First-principles data

| Compound | Symmetry | Theory | Remark | Alloy formation enthalpy from the Pm-3n parent compounds Nb3Sn and Nb3In [meV atom⁻¹] |
|---|---|---|---|---|
| Nb6InSn | #200 | DFT-r2SCAN | doubtful: the cell and its end members may not have kept one structure | 1.664 |